Calculated properties

With BEEF-vdW, we obtain for tetragonal In8PdCa2 (space group P4/mmm, #123) a ΔHf of -0.33 eV per atom.
With r2SCAN+rVV10, we obtain for Ba5Nb4O15 (space group P-3m1) a ΔHf of -3.28 eV per atom.
Calculations on β-Li3BN2 with HSE yield a ΔHf of -0.87 eV per atom. Measurements on Li3BN2 (phase not stated) find a formation enthalpy of -534.5 kJ/mol (298 K, oxide melt solution calorimetry).
Calculations on SrLaAgS3 (space group Pnma) with r²SCAN yield a ΔHf of -1.91 eV per atom.